{"compound": "cubic gallium phosphide", "system": "complex formed by a Te-for-P substitution and the H interstitial (Te_P–H_i), charge +1, spin 1/2, about Cs symmetry, nucleus: P with 1 H at 1.50 Å and 4 Ga at 2.36 to 2.62 Å, 2.62 Å from the atom with the most spin", "method": "PBEsol on HSE06 geometries", "remark": "this charge is never the stable one", "spin density integrated over the atom's Voronoi cell [electrons]": 0.094}
{"compound": "diamond cubic Si", "space_group": "Fd-3m", "system": "Au on Si's site next to interstitial Fe, charge +1, spin 1, about Cs symmetry, nucleus: Au with 4 Si at 2.33 to 2.49 Å and 1 Fe at 2.59 Å, part of the defect, 2.59 Å from the atom with the most spin", "method": "r2SCAN on HSE06 geometries", "remark": "may be spin-contaminated", "spin density integrated over the atom's Voronoi cell [electrons]": -0.135}
{"compound": "diamond-cubic Ge", "space_group": "Fd-3m", "system": "interstitial Ti, at the measured lattice, charge +2, spin 1, about C3v symmetry, nucleus: Ge with 4 Ge at 2.43 to 2.52 Å and 1 Ti at 2.61 Å, 2.61 Å from the atom with the most spin", "method": "DD-PBE0 on HSE06 geometries", "spin density integrated over the atom's Voronoi cell [electrons]": 0.053}
{"compound": "HfO2 (hafnium oxide)", "space_group": "Pca2_1", "system": "complex formed by a F-for-O substitution and a Si-for-Hf substitution (FO–SiHf), charge 0, spin 1/2, on the O site with 3 Hf at a mean 2.10 Å, about C1 symmetry, nucleus: Hf with 7 O at 2.02 to 2.26 Å, 3.39 Å from the atom with the most spin", "method": "PBEsol on HSE06 geometries", "remark": "this charge is never the stable one; the electron may be partly the host's own", "spin density integrated over the atom's Voronoi cell [electrons]": 0.011}
{"compound": "HfSiO4", "space_group": "I41/amd", "system": "Al on Si's site next to Ti on Hf's site, charge 0, spin 1/2, about Cs symmetry, nucleus: Si with 4 O at 1.63 Å, 3.19 Å from the atom with the most spin", "method": "DD-PBE0 on HSE06 geometries", "spin density integrated over the atom's Voronoi cell [electrons]": -0.001}
{"compound": "HfZrO4 (HZO)", "space_group": "Pc", "system": "complex formed by a C-for-O substitution and a La-for-Zr substitution (CO–LaZr), polar orthorhombic phase, Hf and Zr in alternate (001) planes, charge 0, spin 1/2, on the O site with 1 Hf and 2 Zr at a mean 2.11 Å, about C1 symmetry, nucleus: O with 2 Hf at 2.15 to 2.18 Å and 2 Zr at 2.15 to 2.36 Å, 2.55 Å from the atom with the most spin", "method": "r2SCAN on HSE06 geometries", "spin density integrated over the atom's Voronoi cell [electrons]": 0.035}
{"compound": "4H-silicon carbide", "system": "complex formed by a vanadium-for-Si substitution and the C self-interstitial, 4H polytype, charge 0, spin 1/2, on the quasi-cubic site of Si, about Cs symmetry, nucleus: V with 5 C at 1.87 to 2.04 Å, part of the defect and with the most spin", "method": "DD-PBE0 on HSE06 geometries", "spin density integrated over the atom's Voronoi cell [electrons]": 0.651}
{"compound": "MgO", "space_group": "Fm-3m", "system": "Au on Mg's site, charge +1, spin 1, about Oh symmetry, nucleus: Au with 6 O at 2.17 Å, part of the defect and with the most spin", "method": "PBEsol on HSE06 geometries", "spin density integrated over the atom's Voronoi cell [electrons]": 0.850}